| Compound | Symmetry | Case | experiment | Method | Remark | Calculated smallest direct gap [eV] |
|---|---|---|---|---|---|---|
| orthorhombic TiZrPb$_2$O$_6$ | Amm2 | - | - | PBE0 | - | 4.009 |
| rhombohedral AlY$_3$N$_4$ | R-3m | on the lattice of Y3ScN4 | - | HSE06 | - | 2.304 |
| double perovskite AlSr$_2$SbO$_6$ | - | - | - | GGA-PBE | - | 1.937 |
| CdZnS2 | R3m | - | - | HSE06@PBE | - | 2.392 |
| monoclinic InScY$_2$N$_4$ | P2/m | -1.6% biaxial strain in the (001) plane | - | r²SCAN | - | 1.136 |
| wurtzite GaN | P6$_3$mc | - | band gap 3.4 eV (2H) | B3LYP | - | 3.179 |
| Hf3Si3N8 | C2 | - | - | rSCAN | - | 2.247 |
| Sn2ZrS6 | P-3m1 | on the lattice of Sn2PtS6 | - | HSE06@PBE | - | 2.335 |
| orthorhombic AgLiF$_2$ | Pmn2$_1$ | - | - | PW91 | - | 1.667 |
| Mg3Cd4SeTe6 | Cm | - | - | HSE06@PBE | - | 1.989 |
| orthorhombic BiSeCl | Pnma | on the lattice of BiSCl | - | PBE0@PBE | - | 2.564 |
| PbSi7C8 | R3m | +1% biaxial strain in the (0001) plane | - | AM05 | doubtful: the gap is so narrow that the bands may be crossed or inverted | 1.105 |